DFT results

[GW (G0W0 from HSE06)] RbKSe [P42/mmc]: calculated smallest direct gap = 3.791 eV
[optB86b-vdW] Cl [Cmce]: lowest optical phonon at the zone centre (negative if imaginary) = 43.85 cm⁻¹